Calculated properties

fibrous red P (P-1), interstitial Cu, in the growth that favours it most by r2SCAN+rVV10 with HSE06 band edges (remark: further charges may be stable) => midgap formation energy 0.89 eV
CuGa0.125Al0.875Se2 (I-42d, No. 122), substitutionally disordered alloy by DFT (r2SCAN) => mean separation between nearest-neighbor aluminum and selenium atoms 2.40 angstrom, mean separation between nearest-neighbor gallium and selenium atoms 2.43 angstrom
(001)-oriented Mg4Ag2In5 surface (P2/m, No. 10), outermost layer MgIn, subsurface In by DFT (r2SCAN) => work function Φ 3.97 eV
(0001)-oriented NaGdSe2 surface (R-3m, No. 166), outermost layer a half layer of Na, subsurface Se by r2SCAN+rVV10 => mean in-plane tensile surface stress -0.4 N/m